First-principles data

Formula  System  Functional  Remark  Energy relative to its polar form at 2 V/nm [meV per 10-atom cell]
CuInP2S6-type monolayer of AgBiP2Se6 at the transition state of uniform reversal with its dipole like the polar form's  polarization up, applied field D/ε0 normal to the layer, positive upward, frozen atoms  DFT (LDA)  not checked against measurements  77.87